clean (0001) surface of ruthenium, reaction HfCl4 → HfCl3* + Cl* at a full inhibitor layer of 1-octanethiol (bound by OctSH → C8H17S* + ½ H2; 5.7 per nm²), less one molecule per cell,, surface cell area 1.57 nm²
functional: r²SCAN+rVV10
remark: the reference layer relaxed to a lower form
reacting Hf-Cl distance at the transition state: 3.73 Å
reacting Hf-Ru distance at the transition state: 3.41 Å
reacting Cl-Ru distance at the transition state: 2.38 Å